Simulation summary

AuSiY (space group #194) / r2SCAN / E_f: -0.92 eV/atom
PdAuO2 (space group C2/m), no spin / r2SCAN / E_f: -0.31 eV/atom